First-principles data

MACE-MPA-0 (machine-learned potential) predicts that CsSnClI2 (P4/mmm, no. 123) has an elastic constant C44 of 5.81 GPa.
GGA-PBE predicts that ordered GeS0.5Te0.5 (Cm, no. 8) (-1% biaxial strain in the (001) plane) (remark: doubtful) has a hole mass (harmonic mean over directions) of 0.209 m_e.